DFT results

formula & space group & system & functional & result & experimental value \\
\hline
KLaO$_{3}$Pd & C2/m & neutral oxygen vacancy, O-rich & r²SCAN & formation energy E$_{f}$ 3.07 eV & - \\
La$_{2}$O$_{11}$Te$_{4}$ & C2/c & - & an optimally tuned hybrid (PBE-based, with a spin-orbit correction) & calculated energy difference ΔE$_{g}$ between the smallest direct and fundamental band gaps using the optimally tuned (OT) hybrid 0.17 eV & - \\
Bi$_{3}$Ca$_{5}$O & I4/mcm & - & r²SCAN+rVV10 & shear modulus G 21 GPa; elastic modulus (E) 53 GPa & - \\
Bi4ZnO9 & P2/c & neutral O vacancy & r²SCAN & total magnetic moment difference (cell with one vacancy minus perfect cell) 0.00 μB & - \\
Ge$_{5}$Ti$_{3}$V$_{3}$ & C2/m & - & r²SCAN & ρ$_{calc}$ 6.74 g/cm^3; E$_{compound}$ − E$_{competing}$ phases -11 meV per atom; E$_{coh}$ 4.91 eV/atom; DOS at the Fermi level 0.43 per eV per atom & - \\
AgCu$_{4}$Tm & F$\bar{4}$3m & - & r²SCAN & K$_{0}$ 125 GPa & - \\
BaCu2O2 & I41/amd & - & HSE06 & calculated min. direct gap 2.61 eV & - \\
A15 GeMo$_{3}$ & - & - & r²SCAN & elongation ratio of the Wulff shape 1; particle flatness (Wulff model) 1; proportion of the equilibrium particle surface occupied by the dominant facet type 43 %; mean specific surface energy of the Wulff polyhedron 2.514 J m-2; formation energy E$_{f}$ of 5 nm NPs 0.135 eV/atom; particle sphericity from the Wulff construction 0.97 & - \\
NiTi2O5 & Cmcm & - & r²SCAN+U & largest local moment 1.68 μB; μ$_{0M}$ 0.00 T; lowest energy among non-FM spin configurations, referenced to FM -2 meV per magnetic atom & - \\
KVOF4 & P21/c & (010) surface & r²SCAN & surface energy per unit area 0.11 J m-2 & - \\
AgCd$_{3}$ & P$\bar{6}$m2 & - & r²SCAN & net magnetic moment μ 0.00 μB per atom & - \\
N$_{2}$Tm$_{3}$ & R$\bar{3}$m & - & r²SCAN+D4 & ρ$_{calc}$ 10.46 g/cm^3; E$_{compound}$ − E$_{competing}$ phases 55 meV per atom; DOS at the Fermi level 0.37 per eV per atom & - \\
ordered InSb$_{0.5}$P$_{0.5}$ (110) & I$\bar{4}$2d & - & r²SCAN & surface energy per unit area 0.55 J m-2 & - \\
Ba$_{2}$BiO$_{6}$Sc (110) & Fm$\bar{3}$m & on: anion & r²SCAN & H adsorption energy at an anion site -2.41 eV & - \\
orthorhombic perovskite CrO$_{3}$Sc (121) & - & - & r²SCAN & energy change upon NH$_{3}$ adsorption on a metal or metalloid ion -1.60 eV & - \\
AlCu$_{2}$InTe$_{4}$ & I$\bar{4}$ & - & r²SCAN & V/N 28.8 Å³ per atom & - \\
Li$_{2}$Pb$_{2}$S$_{3}$ & C2/m & neutral sulfur vacancy & HSE06+D3 & total magnetic moment difference (cell with one vacancy minus perfect cell) 0.00 μB & - \\
AlO$_{6}$SbSr$_{2}$ & Fm$\bar{3}$m & - & r²SCAN+rVV10, without spin-orbit coupling, averaged at 300 K, over all directions & average hole effective mass 1.69 mₑ & - \\
Cd$_{2}$Mg$_{2}$SeTe$_{3}$ & C2 & - & r²SCAN & K$_{0}$ 41 GPa & - \\
Ag$_{17}$Al$_{9}$In$_{9}$O$_{36}$Tl & P3m1 & - & r²SCANh & heat of formation -1.62 eV/atom & - \\
In$_{2}$O$_{5}$V & Pnma & - & HSE06 & calculated min. direct gap 2.52 eV; ρ$_{calc}$ 6.44 g/cm^3; E$_{compound}$ − E$_{competing}$ phases 8 meV per atom & density = 6.52 g/cm³ (single crystal, measured density) \\
Y3Ge2 & P4/mbm & (221) surface & r²SCAN & surface energy per unit area 1.15 J m-2 & - \\
Sr2GdCu3O7 & Pmmm & - & r²SCAN+U & K$_{0}$ 136 GPa & - \\
Pb$_{15}$S$_{48}$V & P1 & - & r²SCAN+rVV10 & net magnetic moment μ 0.00 μB per atom & - \\